A surface Si atom (bonded to 3 Si, and to Sb of the adsorbate; level with the adsorbate-free surface's top heavy atom) beside the adsorbed product of the step Si-H* + SbCl3 → Si-SbCl2* + HCl on Si(100)-(2×1), with one H on each dimer atom (coverage 0.85 per nm²) was studied in r²SCAN on r²SCAN+rVV10 geometries (remark: the product may have lower forms; less sure, as electrons probably drifted into a level that the hole pulls down), where its QTAIM charge of Si in the presence of the core hole, including the hole's charge equals -1.26 e. Within r²SCAN on r²SCAN+rVV10 geometries, a Si atom (bonded to 3 Cl and Si; one of 2 alike) of intact adsorbed Si2Cl6 on clean anatase-TiO₂(101) slab (coverage = 0.86/nm2) (remark: at best metastable, as a reacted form is lower) is found to have a ground-state q_Bader(Si) of 2.17 e, a QTAIM charge of Si in the presence of the core hole, including the hole's charge of 1.41 e and an extra electrons in the adsorbate's Bader volumes with the core hole relative to the ground state (overestimate of charge transfer) of 0.10.